* amorphous indium gallium zinc oxide with an atomic ratio of In:Ga:Zn = 2:1:3, O atom (bonded to 3 In and 1 Zn; 3.18 Å from the defect) at interstitial H (charge -1; as H on metal; nearest metals Zn at 1.6 Å, Zn at 1.9 Å, Zn at 2.1 Å, Zn at 2.3 Å and Zn at 3.0 Å): r2SCAN (remark: not checked against measurements; a learned potential made the glass; usually not the lowest form at this charge; without the cell's charged background, about 0.2 eV higher per unit of positive charge; with the core hole its sign may differ) initial-state contribution to the O 1s binding energy shift from the average over O atoms in the defect-free film -0.31 eV, initial-state O 1s core-level binding energy shift relative to the same atom in the defect-free structure -0.28 eV
* InGaZnO4 (amorphous), O atom (bonded to 4 In; 2.74 Å from the defect) at an O vacancy holding one H (charge -1; as H on metal; the missing O was bonded to 1 In, 1 Ga and 1 Zn; nearest metals In at 1.8 Å, Zn at 1.9 Å, Ga at 2.1 Å, In at 2.7 Å and In at 3.5 Å): r2SCAN (remark: not checked against measurements; a learned potential made the glass; it may ionize in a larger cell; metals trap two of the electrons, and in HSE06 such forms are almost never as stable as charge +1; without the cell's charged background, about 0.2 eV higher per unit of positive charge; with the core hole its sign may differ) initial-state contribution to the O 1s binding energy shift from the average over O atoms in the defect-free film 0.00 eV, initial-state O 1s core-level binding energy shift relative to the same atom in the defect-free structure -0.42 eV
* amorphous Ga-Zn oxide (Ga:Zn = 2:1), O atom (neighbours Ga at 1.83 Å (which has 4 O), Ga at 1.86 Å (4 O), Ga at 1.89 Å (4 O)), defect-free, quenched sample 2: r2SCAN (remark: not checked against measurements; a learned potential made the glass) initial-state contribution to the O 1s binding energy shift from the average over O atoms in the defect-free film 0.23 eV
* amorphous indium gallium zinc oxide with an atomic ratio of In:Ga:Zn = 3:2:1, O atom (bonded to 4 In; 3.21 Å from the defect) at interstitial H (charge -1; as H on metal; nearest metals In at 1.9 Å, In at 2.0 Å, Ga at 2.8 Å, Ga at 3.0 Å and In at 3.5 Å): r2SCAN (remark: not checked against measurements; a learned potential made the glass; the structure isn't a minimum in HSE06; usually not the lowest form at this charge; without the cell's charged background, about 0.2 eV higher per unit of positive charge; with the core hole its sign may differ) initial-state contribution to the O 1s binding energy shift from the average over O atoms in the defect-free film -0.14 eV, initial-state O 1s core-level binding energy shift relative to the same atom in the defect-free structure -0.02 eV
* amorphous indium gallium zinc oxide with an atomic ratio of In:Ga:Zn = 1:1:4, O atom (bonded to 1 In, 1 Ga and 2 Zn; 3.47 Å from the defect) at interstitial H (charge -1; as a hydroxyl; nearest metals Zn at 2.2 Å, Zn at 2.7 Å, In at 2.7 Å, Zn at 2.7 Å and Zn at 2.8 Å): r2SCAN (remark: not checked against measurements; a learned potential made the glass; it may ionize in a larger cell; metals trap two of the electrons, and in HSE06 such forms are almost never as stable as charge +1; without the cell's charged background, about 0.2 eV higher per unit of positive charge; with the core hole its sign may differ) initial-state contribution to the O 1s binding energy shift from the average over O atoms in the defect-free film 0.02 eV, initial-state O 1s core-level binding energy shift relative to the same atom in the defect-free structure -0.09 eV
* amorphous In-Zn-O with In:Zn = 2:1, O atom (bonded to 2 In and 1 Zn; to 2 In and 2 Zn without the defect; 3.81 Å from the defect) at an O vacancy (charge +2; the missing O was bonded to 3 In and 1 Zn; nearest metals Zn at 1.9 Å, In at 2.3 Å, In at 2.6 Å, In at 2.7 Å and In at 3.2 Å): r2SCAN (remark: not checked against measurements; a learned potential made the glass; without the cell's charged background, about 0.2 eV higher per unit of positive charge; with the core hole its sign may differ) initial-state contribution to the O 1s binding energy shift from the average over O atoms in the defect-free film -0.37 eV, initial-state O 1s core-level binding energy shift relative to the same atom in the defect-free structure -0.66 eV
* amorphous indium gallium zinc oxide with an atomic ratio of In:Ga:Zn = 1:3:6, O atom (bonded to 2 Ga and 1 Zn; 3.68 Å from the defect) at interstitial H (charge -1; as a hydroxyl; nearest metals Zn at 2.3 Å, Zn at 2.4 Å, Ga at 2.4 Å, Zn at 2.7 Å and Zn at 2.9 Å): r2SCAN (remark: not checked against measurements; a learned potential made the glass; metals trap two of the electrons, and in HSE06 such forms are almost never as stable as charge +1; without the cell's charged background, about 0.2 eV higher per unit of positive charge; with the core hole its sign may differ) initial-state contribution to the O 1s binding energy shift from the average over O atoms in the defect-free film 0.29 eV, initial-state O 1s core-level binding energy shift relative to the same atom in the defect-free structure 0.31 eV
* amorphous In-Zn-O with In:Zn = 1:3, O atom (bonded to 2 In and 1 Zn; 3.55 Å from the defect) at an O vacancy holding one H (charge -1; as H on metal; the missing O was bonded to 2 In and 2 Zn; nearest metals Zn at 1.8 Å, In at 2.0 Å, In at 2.3 Å, Zn at 2.4 Å and Zn at 3.3 Å): r2SCAN (remark: not checked against measurements; a learned potential made the glass; it may ionize in a larger cell; metals trap two of the electrons, and in HSE06 such forms are almost never as stable as charge +1; without the cell's charged background, about 0.2 eV higher per unit of positive charge; with the core hole its sign may differ) initial-state contribution to the O 1s binding energy shift from the average over O atoms in the defect-free film -0.61 eV, initial-state O 1s core-level binding energy shift relative to the same atom in the defect-free structure 0.13 eV
* amorphous indium gallium zinc oxide with an atomic ratio of In:Ga:Zn = 4:1:1, O atom (bonded to 1 In, 1 Ga and 2 Zn; 3.08 Å from the defect) at an O vacancy holding one H (charge -1; as H on metal; the missing O was bonded to 4 In; nearest metals Ga at 1.7 Å, In at 1.7 Å, In at 1.8 Å, In at 3.2 Å and Zn at 3.6 Å): r2SCAN (remark: not checked against measurements; a learned potential made the glass; it may ionize in a larger cell; metals trap two of the electrons, and in HSE06 such forms are almost never as stable as charge +1; without the cell's charged background, about 0.2 eV higher per unit of positive charge; with the core hole its sign may differ) initial-state contribution to the O 1s binding energy shift from the average over O atoms in the defect-free film 0.04 eV, initial-state O 1s core-level binding energy shift relative to the same atom in the defect-free structure 0.08 eV
* amorphous In-Ga-Zn oxide (In:Ga:Zn = 4:2:3), O atom (bonded to 2 In and 1 Ga; 3.70 Å from the defect) at interstitial H (charge +1; as a hydroxyl; nearest metals Zn at 2.3 Å, In at 2.4 Å, Ga at 2.5 Å, Zn at 2.7 Å and In at 3.0 Å): r2SCAN (remark: not checked against measurements; a learned potential made the glass; includes a lasting rearrangement of the glass; without the cell's charged background, about 0.2 eV higher per unit of positive charge; with the core hole its sign may differ) initial-state contribution to the O 1s binding energy shift from the average over O atoms in the defect-free film -0.36 eV, initial-state O 1s core-level binding energy shift relative to the same atom in the defect-free structure 0.01 eV
* amorphous indium gallium zinc oxide with an atomic ratio of In:Ga:Zn = 2:1:1, O atom (bonded to 1 Ga and 3 Zn; 3.02 Å from the defect) at an O vacancy (charge +2; the missing O was bonded to 1 In, 2 Ga and 1 Zn; nearest metals Ga at 2.1 Å, Ga at 2.2 Å, In at 2.7 Å, Ga at 3.0 Å and Zn at 3.1 Å): r2SCAN (remark: not checked against measurements; a learned potential made the glass; includes a lasting rearrangement of the glass; without the cell's charged background, about 0.2 eV higher per unit of positive charge; with the core hole its sign may differ) initial-state contribution to the O 1s binding energy shift from the average over O atoms in the defect-free film 0.62 eV, initial-state O 1s core-level binding energy shift relative to the same atom in the defect-free structure 0.13 eV
* amorphous In-Ga-O with In:Ga = 1:1, O atom (neighbours In at 2.02 Å (which has 6 O), In at 2.15 Å (7 O), In at 2.16 Å (5 O), In at 2.30 Å (4 O); 3.28 Å from the defect) at an O vacancy holding one H (charge -1; as H on metal; the missing O was bonded to 3 In and 1 Ga; nearest metals In at 2.0 Å, Ga at 2.1 Å, In at 2.2 Å, In at 2.4 Å and Ga at 3.2 Å): r2SCAN (remark: not checked against measurements; a learned potential made the glass; it may ionize in a larger cell; metals trap two of the electrons, and in HSE06 such forms are almost never as stable as charge +1; without the cell's charged background, about 0.2 eV higher per unit of positive charge; with the core hole its sign may differ) initial-state contribution to the O 1s binding energy shift from the average over O atoms in the defect-free film -0.28 eV, initial-state O 1s core-level binding energy shift relative to the same atom in the defect-free structure -0.45 eV
* amorphous Ga-Zn-O with Ga:Zn = 1:5, O atom (bonded to 1 Ga and 2 Zn; 3.62 Å from the defect) at an O vacancy holding two H (charge +2; as one H on metal and a hydroxyl; the missing O was bonded to 2 Ga and 1 Zn; nearest metals Ga at 1.4 Å, Zn at 1.9 Å, Ga at 2.3 Å, Zn at 3.6 Å and Zn at 3.6 Å): r2SCAN (remark: not checked against measurements; a learned potential made the glass; includes a lasting rearrangement of the glass; without the cell's charged background, about 0.2 eV higher per unit of positive charge; with the core hole its sign may differ) initial-state contribution to the O 1s binding energy shift from the average over O atoms in the defect-free film -0.57 eV, initial-state O 1s core-level binding energy shift relative to the same atom in the defect-free structure -0.07 eV
* amorphous In-Zn oxide (In:Zn = 1:2), O atom (bonded to 1 In and 3 Zn; 3.55 Å from the defect) at an O vacancy (charge 0; the missing O was bonded to 1 In and 3 Zn; nearest metals In at 1.9 Å, Zn at 2.0 Å, Zn at 2.5 Å, Zn at 2.6 Å and Zn at 3.3 Å): r2SCAN (remark: not checked against measurements; a learned potential made the glass; the structure isn't a minimum in HSE06; includes a lasting rearrangement of the glass; with the core hole its sign may differ) initial-state contribution to the O 1s binding energy shift from the average over O atoms in the defect-free film 0.13 eV, initial-state O 1s core-level binding energy shift relative to the same atom in the defect-free structure -0.35 eV
* amorphous In-Ga-O with In:Ga = 2:1, O atom (bonded to 2 In and 1 Ga; 3.67 Å from the defect) at an O vacancy (charge +2; the missing O was bonded to 1 In and 2 Ga; nearest metals Ga at 2.1 Å, In at 2.4 Å, Ga at 2.6 Å, In at 3.3 Å and In at 3.3 Å): r2SCAN (remark: not checked against measurements; a learned potential made the glass; without the cell's charged background, about 0.2 eV higher per unit of positive charge; with the core hole its sign may differ) initial-state contribution to the O 1s binding energy shift from the average over O atoms in the defect-free film -0.15 eV, initial-state O 1s core-level binding energy shift relative to the same atom in the defect-free structure -0.22 eV
* amorphous In-Zn-O with In:Zn = 5:1, O atom (bonded to 3 In; 2.24 Å from the defect) at an O vacancy holding two H (charge +2; as one H on metal and a hydroxyl; the missing O was bonded to 4 In and 1 Zn; nearest metals Zn at 2.0 Å, In at 2.3 Å, In at 2.6 Å, In at 2.7 Å and In at 2.8 Å): r2SCAN (remark: not checked against measurements; a learned potential made the glass; without the cell's charged background, about 0.2 eV higher per unit of positive charge; with the core hole its sign may differ) initial-state contribution to the O 1s binding energy shift from the average over O atoms in the defect-free film -0.34 eV, initial-state O 1s core-level binding energy shift relative to the same atom in the defect-free structure -0.02 eV
* amorphous In-Zn-O with In:Zn = 1:5, O atom (bonded to 1 In and 3 Zn; 2.55 Å from the defect) at an O vacancy (charge +2; the missing O was bonded to 4 Zn; nearest metals Zn at 2.0 Å, Zn at 2.4 Å, Zn at 2.4 Å, Zn at 2.5 Å and Zn at 3.2 Å): r2SCAN (remark: not checked against measurements; a learned potential made the glass; includes a lasting rearrangement of the glass; without the cell's charged background, about 0.2 eV higher per unit of positive charge; with the core hole its sign may differ) initial-state contribution to the O 1s binding energy shift from the average over O atoms in the defect-free film 0.28 eV, initial-state O 1s core-level binding energy shift relative to the same atom in the defect-free structure 0.30 eV
* amorphous In-Ga-Zn oxide (In:Ga:Zn = 3:1:1), O atom (bonded to 4 In; 3.51 Å from the defect) at interstitial H (charge -1; as a hydroxyl; nearest metals In at 2.5 Å, Zn at 2.7 Å, In at 2.7 Å, In at 2.8 Å and In at 3.1 Å): r2SCAN (remark: not checked against measurements; a learned potential made the glass; it may ionize in a larger cell; metals trap two of the electrons, and in HSE06 such forms are almost never as stable as charge +1; includes a lasting rearrangement of the glass; without the cell's charged background, about 0.2 eV higher per unit of positive charge; with the core hole its sign may differ) initial-state contribution to the O 1s binding energy shift from the average over O atoms in the defect-free film 0.31 eV, initial-state O 1s core-level binding energy shift relative to the same atom in the defect-free structure -0.19 eV
* amorphous In-Ga-O with In:Ga = 1:5, O atom (bonded to 2 In and 1 Ga; 3.36 Å from the defect) at interstitial H (charge -1; as a hydroxyl; nearest metals Ga at 2.5 Å, In at 2.5 Å, Ga at 2.5 Å, Ga at 2.8 Å and In at 2.9 Å): r2SCAN (remark: not checked against measurements; a learned potential made the glass; metals trap two of the electrons, and in HSE06 such forms are almost never as stable as charge +1; without the cell's charged background, about 0.2 eV higher per unit of positive charge; with the core hole its sign may differ) initial-state contribution to the O 1s binding energy shift from the average over O atoms in the defect-free film -0.62 eV, initial-state O 1s core-level binding energy shift relative to the same atom in the defect-free structure 0.02 eV
* amorphous In-Ga oxide (In:Ga = 1:2), O atom (bonded to 2 In and 1 Ga; 2.50 Å from the defect) at an O vacancy holding one H (charge -1; as H on metal; the missing O was bonded to 2 In and 1 Ga; nearest metals Ga at 1.5 Å, In at 2.0 Å, In at 2.4 Å, Ga at 3.0 Å and Ga at 3.4 Å): r2SCAN (remark: not checked against measurements; a learned potential made the glass; metals trap two of the electrons, and in HSE06 such forms are almost never as stable as charge +1; without the cell's charged background, about 0.2 eV higher per unit of positive charge; with the core hole its sign may differ) initial-state contribution to the O 1s binding energy shift from the average over O atoms in the defect-free film -0.17 eV, initial-state O 1s core-level binding energy shift relative to the same atom in the defect-free structure -0.29 eV
* amorphous Ga-Zn-O with Ga:Zn = 1:2, O atom (bonded to 1 Ga and 2 Zn; 3.27 Å from the defect) at an O vacancy holding one H (charge +1; as H on metal; the missing O was bonded to 2 Ga and 2 Zn; nearest metals Ga at 1.7 Å, Zn at 2.5 Å, Zn at 2.7 Å, Zn at 3.4 Å and Ga at 3.6 Å): r2SCAN (remark: not checked against measurements; a learned potential made the glass; includes a lasting rearrangement of the glass; without the cell's charged background, about 0.2 eV higher per unit of positive charge; with the core hole its sign may differ) initial-state contribution to the O 1s binding energy shift from the average over O atoms in the defect-free film -0.44 eV, initial-state O 1s core-level binding energy shift relative to the same atom in the defect-free structure 0.05 eV
* model 2 of the amorphous SiO2/amorphous InGaZnO4 heterostructure, model's only O atom bonded to two In and two Zn in the amorphous InGaZnO4 in a stack: PBEsol on HSE06 geometries (remark: atoms' shifts narrowly missed their lab check; one small model of the interface) initial-state O 1s binding energy minus the mean value inside amorphous InGaZnO4 -0.42 eV
* amorphous indium gallium zinc oxide with an atomic ratio of In:Ga:Zn = 1:4:1, O atom (bonded to 2 In and 1 Ga; 2.65 Å from the defect) at an O vacancy (charge +2; the missing O was bonded to 1 In and 2 Ga; nearest metals In at 2.2 Å, Ga at 2.7 Å, Ga at 2.8 Å, In at 3.3 Å and Ga at 3.5 Å): r2SCAN (remark: not checked against measurements; a learned potential made the glass; without the cell's charged background, about 0.2 eV higher per unit of positive charge; with the core hole its sign may differ) initial-state contribution to the O 1s binding energy shift from the average over O atoms in the defect-free film -0.21 eV, initial-state O 1s core-level binding energy shift relative to the same atom in the defect-free structure 0.45 eV
* amorphous In-Ga-Zn oxide (In:Ga:Zn = 1:2:1), O atom (bonded to 1 In and 2 Ga; 3.25 Å from the defect) at an O vacancy holding one H (charge -1; as H on metal; the missing O was bonded to 1 In and 2 Ga; nearest metals In at 1.6 Å, Ga at 1.7 Å, Ga at 2.0 Å, Zn at 3.4 Å and In at 3.8 Å): r2SCAN (remark: not checked against measurements; a learned potential made the glass; metals trap two of the electrons, and in HSE06 such forms are almost never as stable as charge +1; without the cell's charged background, about 0.2 eV higher per unit of positive charge; with the core hole its sign may differ) initial-state contribution to the O 1s binding energy shift from the average over O atoms in the defect-free film -0.32 eV, initial-state O 1s core-level binding energy shift relative to the same atom in the defect-free structure -0.33 eV